HSE06 run on N₄ScTi₃ (P6₃/mmc, hexagonal), using the YTi₃N₄ cell parameters finished: calculated band gap = 0.00 eV
HSE06+D3 run on BPH5Br (Cmc21) finished: calculated band gap = 6.04 eV